Computed values

When BiSnBa (space group Immm, orthorhombic) is calculated with r2SCAN+rVV10, the resistivity times mean free path along worst axis is 36.0 ×10⁻¹⁶ Ω m².

We ran r2SCAN on VFeCo2 (space group P4/mmm) and found that its volume is 11.3 Å³/atom.

When Hf4Se (space group I-42d) is calculated with r2SCAN, the volume is 21.2 Å³/atom.

When SnHgMgS4 (space group Imma, orthorhombic) is calculated with HSE06, the computed band gap is 1.40 eV.

We ran r2SCAN+rVV10 on C16H12F2N2O2 (space group P-1) and found that its formation energy is -0.22 eV/atom.

When Cr2Mn5N2 (space group C2/m) is calculated with r2SCAN, the field gradient Vzz (Cr) is -5.46 ×10²¹ V/m², the field gradient's asymmetry (Cr) is 0.08, the quadrupole coupling size (Cr) is 19.8 MHz, the highest NQR line (Cr) is 9.91 MHz, the field gradient Vzz (N) is -1.61 ×10²¹ V/m² and the field gradient's asymmetry (N) is 0.21.

When ordered NaIn0.5Ga0.5Br2 (space group P2/m, monoclinic) is calculated with r2SCAN with spin–orbit coupling, the valence spin splitting is 0.00 meV, the valence spin splitting coefficient α is 0.00 eV Å, the conduction spin splitting is 0.00 meV and the conduction spin splitting coefficient α is 0.00 eV Å.

When Na2Mn2(C2O4)(SO3)2·2H2O (space group C2/c, monoclinic) is calculated with r2SCAN+U+rVV10, the mean Bader charge (Na) is 0.90 e, the mean Bader charge (Mn) is 1.60 e, the mean Bader charge (H) is 0.62 e, the mean Bader charge (C) is 1.74 e, the mean Bader charge (S) is 2.60 e and the mean Bader charge (O) is -1.35 e.

We ran r2SCAN on Zn3NiLa (space group Cmcm, orthorhombic) and found that its shear modulus is 18.2 GPa, its Young's modulus is 50.7 GPa, its Poisson ratio is 0.40, its density is 7.20 g/cm³, its hydrostatic bulk modulus is 80.2 GPa and its universal anisotropy index is 2.3.

When Mg3GaN (space group Pm-3m) is calculated with r2SCAN, the elastic constant (C11) is 142 GPa, the elastic constant (C12) is 50.7 GPa and the elastic constant (C44) is 70.9 GPa.

We ran r2SCAN+rVV10 on ThCaRb2Se4 (space group P2/m, monoclinic) and found that its electron density of states mass is 0.98 m_e, its effective density of conduction states at 300 K is 2.4e+19 per cm³, its distance to the next conduction band is 0.85 eV, its hole mass is 1.4 m_e, its hole density of states mass is 1.9 m_e and its effective density of valence states at 300 K is 6.6e+19 per cm³.

When α-aluminium oxyhydroxide is calculated with r2SCAN, the field gradient Vzz (Al) is 0.82 ×10²¹ V/m², the field gradient's asymmetry (Al) is 0.63, the quadrupole coupling size (Al) is 2.92 MHz, the highest NQR line (Al) is 0.820 MHz, the field gradient Vzz (H) is 2.81 ×10²¹ V/m² and the field gradient's asymmetry (H) is 0.02.